crystal	space group	theory	result
Nb2V4Co3N3	C2/c, No. 15	r2SCAN	mean Bader basin volume (Nb) 13.9 Å³; mean Bader basin volume (V) 8.9 Å³; mean Bader basin volume (Co) 13.8 Å³; mean Bader basin volume (N) 9.6 Å³
PbP7	P21/c	r2SCAN	mean Bader basin volume (Pb) 29.7 Å³; mean Bader basin volume (P) 21.5 Å³
TiMo	Cmmm, No. 65	r2SCAN	mean Bader basin volume (Ti) 11.3 Å³; mean Bader basin volume (Mo) 20.3 Å³
Rh8GeSb2	Immm, No. 71	r2SCAN	mean Bader basin volume (Rh) 15.4 Å³; mean Bader basin volume (Ge) 12.0 Å³; mean Bader basin volume (Sb) 18.1 Å³
ordered CdTe0.25Se0.75	R3m, No. 160	r2SCAN+rVV10	mean Bader basin volume (Cd) 22.8 Å³; mean Bader basin volume (Te) 41.9 Å³; mean Bader basin volume (Se) 35.3 Å³
Rb3AgCu2Cl8	C2/m, No. 12	r2SCAN+U+rVV10	mean Bader basin volume (Rb) 28.3 Å³; mean Bader basin volume (Ag) 17.5 Å³; mean Bader basin volume (Cu) 13.8 Å³; mean Bader basin volume (Cl) 31.6 Å³
C8H16Cl2N2OPtS	P-1, No. 2	r2SCAN+rVV10	mean Bader basin volume (Cl) 31.0 Å³
Pt2InSn	Pmmn, No. 59	r2SCAN	mean Bader basin volume (Pt) 22.7 Å³; mean Bader basin volume (In) 17.9 Å³; mean Bader basin volume (Sn) 17.9 Å³